Calculated properties

formula, space group, case, method, result
InAlO2, R-3m, -, r²SCAN+rVV10, mean atomic volume 12 Å^3/atom
L21 Co2FeAl, -, (110) surface, r2SCAN, workfunction 4.8 eV
Chevrel-phase YMo6S8, R-3, -, r2SCAN, magnetic moment 0.0 μB per atom
Cd3MnS4, P-43m, -, HSE06, magnetic moment 0.0 μB per atom